Simulation summary

According to PBEsol+D3(BJ), a freestanding sheet of AsSbSe2Te (remark: doubtful: it includes the strain energy of another functional's geometry) has an E_f of 0.0 eV/atom.